We ran mBJ on SeO3 [R-3c] and found that its CBM effective mass is 0.68 m_e. When the (110) surface of ZrTa2NbN4 [P4mm] (8.8 Å film) is calculated with r2SCAN+D3(BJ)-ATM+SOC, the theoretical bandgap is 0.00 eV. When Cd incorporated on the W sublattice (CdW) in monoclinic tungsten diphosphide (site fraction 1/12) is calculated with PBEsol, the ΔE_sub is 3.59 eV. We ran HSE06 on Si substituting for Ga in Nb5GaSb2 [C2/c] (1 in 4) and found that its mean density of states in a window of roughly ±0.4 eV centred on EF is 0.412 states/eV per atom. We ran PBEsol on BeCd₃HgS₅ [#1] and found that its formation energy is -0.61 eV per atom. We ran r2SCAN on the IrRh(110) surface [#59] (4.4-Å-thick slab) and found that its surface energy σ is 2.41 J/m². We ran HSE06 on Zn incorporated on the Ir sublattice (ZnIr) (site 1 of 2) in NbIr [#51] (site fraction 1/12) (remark: doubtful: the average over energy may be far from the value at the Fermi level itself, and can even change the other way) and found that its mean density of states in a window of roughly ±0.4 eV centred on EF is 0.655 states/eV per atom. We ran MS-PBEl on P incorporated on the S sublattice (P_S) (site 1 of 5) in W₂V₂S₅Se₃ [#156] (doped with 20% phosphorus) and found that its mean density of states in a window of roughly ±0.4 eV centred on EF is 0.257 states/eV per atom, its spin polarization P close to the Fermi level is 6.57 %, its net magnetic moment of the simulation cell (spin only) is 1.192 μ_B and its highest spin moment of any atom is 1.019 μ_B. When neutral O at an interstitial site (Oᵢ) in SnGe₆STe₆ [#8] (42-site supercell) is calculated with sX-LDA, the theoretical widest gap in the density of states around EF is 0.512 eV and the theoretical E_LUMO − E_HOMO is 0.000 eV. We ran LDA on N incorporated on the O sublattice (NO) in a sheet of CdSn₂O₂Br₂ (doped with 10% nitrogen) and found that its CBM depth below vacuum is 5.81 eV. We ran HSE06 on YGe₂ [#70] and found that its atomic volume is 21.7 A^3/atom. We ran r2SCAN on Au₃Sb₂ [#164] and found that its theoretical bandgap is 0.00 eV. We ran CHGNet 0.3.0 (machine-learned potential) on Pd₄Co₃CuO₈ [#166] and found that its ΘD (elastic) is 284.9 K. When a neutral Pt vacancy (site 2 of 2) in Pt2Cu3Al4 [P2/m] (36-atom cell, from the pure elements) is calculated with PBEsol, the E_f is 2.09 eV. We ran PBEsol on a neutral missing Cd atom (VCd) (site 2 of 4) in Cd₂STe [#8] (32-site supercell) (remark: doubtful) and found that its net magnetic moment of the simulation cell (spin only) is 0.129 μ_B and its highest spin moment of any atom is 0.017 μ_B. We ran optB88-vdW on the TiNbCAs(11-20) surface [#187] (4.9-Å-thick slab) and found that its theoretical bandgap is 0.00 eV. When NbRu2Al [Fm-3m] is calculated with vdW-DF-cx, the mean density of states in a window of roughly ±0.4 eV centred on EF is 0.126 states/eV per atom. We ran HSE06 on hexagonal La2O3 [P-3m1] and found that its theoretical bandgap is 5.32 eV. In the lab, La2O3 (P-3m1) shows a band gap of 6.0 eV (approximate). We ran HSE06 on the Mn₆CN₂(11-20) surface [#162] (9.4-Å-thick slab) and found that its mean density of states in a window of roughly ±0.2 eV centred on EF is 0.259 states/eV per atom, its spin polarization P close to the Fermi level is -4.21 % and its highest spin moment of any atom is 3.466 μ_B. When neutral H at an interstitial site (Hᵢ) in LaIrCu [#12] (36-site supercell) is calculated with BLYP, the mean density of states in a window of roughly ±0.4 eV centred on EF is 0.522 states/eV per atom. When Li incorporated on the Zn sublattice (LiZn) (site 1 of 5) in Mg₃Zn₅Se₄Te₄ [#6] (site fraction 1/10) is calculated with PBEsol, the ΔE_sub is -0.10 eV. We ran SCAN+rVV10 on a (101) film of Nb5Al3 (about 11 Å thick, with Ta for the outermost Nb) and found that its mean density of states in a window of roughly ±0.2 eV centred on EF is 0.824 states/eV per atom. When the FeZn₂(001) surface [#63] (12.6-Å-thick slab) is calculated with HSE06, the mean density of states in a window of roughly ±0.2 eV centred on EF is 0.319 states/eV per atom, the spin polarization P close to the Fermi level is -21.60 % and the highest spin moment of any atom is 3.045 μ_B. When a neutral Sc-on-Mo antisite in ScMoB2 [Amm2] (28-atom cell, from the pure elements) is calculated with r2SCAN, the E_f is 0.57 eV. When Co₆BSi₂ [#189] is calculated with r2SCAN, the lattice parameter a is 6.233 Å and the unit-cell parameter c is 2.672 Å. We ran PBEsol on a neutral missing F atom (VF) in Rb₂NaRuF₆ [#225] (30-site supercell) (remark: doubtful) and found that its highest spin moment of any atom is 1.349 μ_B. When the Nb₄InTe₄Se₄(001) surface [#216] (16.5-Å-thick slab) is calculated with HSE06, the theoretical bandgap is 0.00 eV. We ran r2SCAN on Ru₂Rh [#156] and found that its mean density of states in a window of roughly ±0.4 eV centred on EF is 0.967 states/eV per atom. We ran PBEsol on La5PSb4 [I4/mmm] and found that its mean density of states in a window of roughly ±0.2 eV centred on EF is 0.138 states/eV per atom, its G_Hill is 32.96 GPa, its E_VRH is 83.51 GPa, its elastic stiffness coefficient c11 is 101.3 GPa, its elastic stiffness coefficient c12 is 60.88 GPa and its elastic stiffness coefficient c13 is 15.82 GPa. When a neutral Sc vacancy (next to 2 Sc, 2 Si and 10 Zn) in Sc2Zn3Si [Fmmm] (36-atom cell) is calculated with LDA, the mean density of states in a window of roughly ±0.4 eV centred on EF is 0.544 states/eV per atom. We ran r2SCAN on neutral N at an interstitial site (Nᵢ) in Sr₂Cu₃Al₆ [#157] (33-site supercell) and found that its maximum host-atom displacement Δr_max is 0.189 Å. We ran HSE06 on Cu incorporated on the Au sublattice (CuAu) in SrMgAu₂Ge₂ [#12] (site fraction 1/8) and found that its mean density of states in a window of roughly ±0.4 eV centred on EF is 0.331 states/eV per atom.